First-principles data

| crystal | symmetry | case | functional | maximum host-atom displacement [Å] |
|---|---|---|---|---|
| tetragonal TaVN | #129 | neutral native nitrogen interstitial, 24 atoms/cell | r2SCAN | 0.311 |